Computed values

Si5C in P3m1, (0001) biaxial strain, ε = +1.6% / optPBE-vdW / theoretical E_g: 0.00 eV
GaAlPSb in P-4m2, under 6 GPa / PBEsol / theoretical E_g: 0.30 eV